First-principles data

compound	case	functional	remark	vertical level above valence band of amorphous La2O3 (charge -1 to 0) [eV]	relaxation energy after the vertical transition (charge -1 to 0) [eV]	mass-weighted displacement ΔQ between the charge states (0/-1) [amu^½ Å]
interstitial hydrogen near the interface between amorphous La2O3 and the underlying amorphous SiO2	1.6 Å into the amorphous La2O3 from interface 1, bonded to 1 La + 1 O at charge +1, bonded to 3 La at charge -1	HSE06	one site in one model; a metastable level; the H stays a proton, with its electrons on the stack's own atoms; not converged with the cell's size; its depth differs with its charge; this method missed its lab check; includes rebonding	0.08	1.66	12.1